formula & space group & theory & mean atomic volume [Å^3/atom] \\
\hline
Ca2GaAl3 & Pmm2 & r2SCAN meta-GGA & 22.8 \\
NpGe2F8 & C2/m, monoclinic & r²SCAN+rVV10 & 14.4 \\